Simulation summary

Formula & Symmetry & Case & Method & Remark & Substitution energy [eV] \\
\hline
Fr2Na3I5 & C2/m & Mg_Na defect (6-fold site), 1 in 9 & HSE06 & doubtful: it includes the strain energy of another functional's geometry & 2.31 \\
Nb2MoCu & P4/mmm & W_Mo defect, 1 in 8 & MACE-MPA-0 (machine-learned potential) & - & 0.21 \\
ordered Sc0.4Ga0.2Al0.4N & R-3m & Ge_Ga defect, 1 in 4 & PET-OMAD-S (machine-learned potential) & - & 0.89 \\
WCrFe & Imma & Nb_W defect, 1 in 12 & PET-MAD-S 1.6 (machine-learned potential) & - & -0.21 \\